Computed values

α-cristobalite SiO$_{2}$(101) with a single-silanol density of 4.9 nm⁻², reaction Sn-O-H* + TiCl4 → Sn-O-TiCl3* + HCl (next cycle's ligand exchange; following O-H* + SnCl4 → O-SnCl3* + HCl and then O-SnCl3* + H2O → O-SnCl2(OH)* + HCl and then O-SnCl2(OH)* + H2O → O-SnCl(OH)2* + HCl and then O-SnCl(OH)2* + H2O → O-Sn(OH)3* + HCl; the grafted Sn is bonded to one O and one OH of the surface), computational cell spanning 1.63 nm^2 by r2SCAN+rVV10 (remark: the starting surface has a lower form) => calculated band gap of the thin slab before the reaction step (surface states included) 4.95 eV, calculated thin-slab band gap with surface states for the activated complex 2.70 eV, calculated E$_{LUMO}$ − E$_{HOMO}$ of the thin slab after the step (surface states counted, any volatile product removed) 4.26 eV
β-phase Si$_{3}$N$_{4}$(0001) at coverages of 6.0 NH$_{2}$ nm⁻² and 6.0 NH nm⁻², reaction N-AlMe(OiPr)* + N2H4 → N-Al(OiPr)(NHNH2)* + CH4 (co-reactant's ligand exchange; following N-H* + AlMe2(OiPr) → N-AlMe(OiPr)* + CH4; the grafted Al is bonded to one N and two NH2 of the surface), computational cell spanning 1.50 nm^2 by r2SCAN+rVV10 => calculated band gap of the thin slab before the reaction step (surface states included) 3.82 eV, calculated E$_{LUMO}$ − E$_{HOMO}$ of the thin slab after the step (surface states counted, any volatile product removed) 3.67 eV
ZrO$_{2}$(001) (monoclinic, clean surface), etch step *ZrCl3 + *O + HCl(g) → *ZrCl3-Cl + *O-H (HCl splitting its H-Cl bond; once the site has reacted with 3 HCl), lateral cell size: 1.07 nm² by HSE06-D3(BJ)//r2SCAN+rVV10 (remark: the surface is metastable, as it has a lower form) => calculated initial thin-slab band gap including surface states 4.95 eV, vacuum-aligned HOMO level of the starting slab -8.39 eV, vacuum-aligned LUMO level of the starting slab -3.43 eV
Si(110) surface with each topmost Si atom bonded to one H atom, etch step (*Si)(*SiH)2SiF + H2O2(g) → (*SiH)2SiF(OH) + *Si(OH) (H2O2 breaking the Si-Si back bond), lateral cell size: 1.25 nm² by HSE06-D3(BJ)//r2SCAN+rVV10 (remark: its k-points omit Γ, so the gap may be too wide) => calculated initial thin-slab band gap including surface states 2.51 eV, vacuum-aligned HOMO level of the starting slab -5.70 eV, vacuum-aligned LUMO level of the starting slab -3.18 eV, calculated post-step slab gap (thin slab, incl. surface states, free of gaseous products) 2.54 eV, vacuum-aligned highest occupied level of the product slab, free of gaseous products -5.50 eV, lowest unoccupied energy level of the slab relative to vacuum after the reaction step and removal of any gaseous product -2.96 eV
clean (111) face of In$_{2}$O$_{3}$ in the bixbyite structure, etch step *InBr + HBr(g) → *InBr-Br + H (on 1 O), where Br is shared with In (HBr splitting its H-Br bond; once the site has reacted with 1 HBr), lateral cell size: 1.78 nm² by HSE06-D3(BJ)//r2SCAN+rVV10 => calculated initial thin-slab band gap including surface states 2.39 eV, vacuum-aligned HOMO level of the starting slab -7.21 eV, vacuum-aligned LUMO level of the starting slab -4.82 eV
GaN(10$\bar{1}$0) surface with one NH$_{2}$ on every surface Ga atom and one H on every surface N atom, etch step *NH + HBr(g) → Br (held as an anion, near the surface but with no covalent bond to it) + *NH-H (HBr splitting its H-Br bond), lateral cell size: 0.99 nm² by HSE06-D3(BJ)//r2SCAN+rVV10 (remark: the saddle covers only a later part of the step; the saddle may be that of another motion) => calculated electronic band gap of the thin slab in the transition structure, with surface states included 3.32 eV
otherwise clean GaP(001) 2×4 surface with mixed dimers, reaction PH3(g) + Cl* → PH2* + HCl(g) (exchange with a surface group; the molecule's H atom bonds to the surface group's Cl atom, and the rest of the molecule stays on the surface) at a surface Ga atom, hydrogen attached to an adjacent phosphorus atom, in-plane cell area 2.36 nm² by HSE06-D3(BJ)//r2SCAN+rVV10 (remark: its k-points omit Γ, so the gap may be too wide) => calculated band gap of the thin slab before the reaction step (surface states included) 1.93 eV, vacuum-referenced highest occupied level of the unreacted slab -5.40 eV, E$_{LUMO}$ − E$_{vac}$ of the slab before reaction -3.47 eV, calculated thin-slab band gap with surface states for the activated complex 1.87 eV, calculated E$_{LUMO}$ − E$_{HOMO}$ of the thin slab after the step (surface states counted, any volatile product removed) 1.84 eV, vacuum-aligned highest occupied eigenvalue of the slab in the final state without any gas-phase product -5.06 eV
hydroxylated m-HfO$_{2}$(001) surface with 7.6 nm⁻² of bridging OH, reaction O-H* + SiH3(NiPr2) → O-SiH3* + HNiPr2 (first ligand exchange), computational cell spanning 1.06 nm^2 by r2SCAN+rVV10 => calculated band gap of the thin slab before the reaction step (surface states included) 4.80 eV
amorphous InGaZnO$_{4}$ (bare surface), etch step NF3(g) → F (on 2 Zn) + NF2 (on 1 O) (NF3 breaking its N-F bond), lateral cell size: 1.16 nm² by HSE06-D3(BJ)//r2SCAN+rVV10 (remark: one patch of a glass that a learned potential made) => calculated initial thin-slab band gap including surface states 2.99 eV, vacuum-aligned HOMO level of the starting slab -8.03 eV, vacuum-aligned LUMO level of the starting slab -5.04 eV, calculated electronic band gap of the thin slab in the transition structure, with surface states included 2.96 eV, calculated bandgap of the thin slab with surface states in the adsorbed-product configuration 2.90 eV
clean GaAs(110) surface, etch step *GaF + HF(g) → *GaF-F + H (on 1 As) (HF splitting its H-F bond; once the site has reacted with 1 HF), lateral cell size: 1.35 nm² by r2SCAN+rVV10 (remark: its k-points omit Γ, so the gap may be too wide) => calculated initial thin-slab band gap including surface states 1.72 eV
otherwise clean Si(001)-2×1, with its top layer of Ge, reaction SbH* → Sb* + H* (decomposition of an adsorbed fragment; the group's H moves to a surface Ge atom that is bonded to its site) bridging neighbouring atoms of two dimers in one row (Ge and Ge), 2.36 nm² cell by HSE06-D3(BJ)//r2SCAN+rVV10 (remark: its k-points omit Γ, so the gap may be too wide) => calculated band gap of the thin slab before the reaction step (surface states included) 1.03 eV, vacuum-referenced highest occupied level of the unreacted slab -5.15 eV, E$_{LUMO}$ − E$_{vac}$ of the slab before reaction -4.12 eV, calculated thin-slab band gap with surface states for the activated complex 0.81 eV
clean Cu$_{2}$O(111) surface, etch step Cl2(g) → 2 Cl (each on 1 Cu), with the surface's Cu-Cu formed, and Cu-Cu and Cu-Cu parted (Cl2 breaking its Cl-Cl bond), lateral cell size: 1.24 nm² by r2SCAN+rVV10 (remark: the surface is metastable, as it has a lower form) => calculated initial thin-slab band gap including surface states 0.88 eV, calculated bandgap of the thin slab with surface states in the adsorbed-product configuration 0.14 eV